crystal, symmetry, theory, remark, energy of mixing from Ga2O3 and Gd2O3 in the C2/m structure [meV/atom]
GdGaO3 (gadolinium orthogallate), C2/m, mBEEF, doubtful: it includes the strain energy of another functional's geometry, 129.3
GdGa3O6, C2/m, mBEEF, doubtful: it includes the strain energy of another functional's geometry, 57.33
Gd3GaO6, Cm, SevenNet-0 (machine-learned potential), doubtful: the cell and its end members may not have kept one structure, 109.9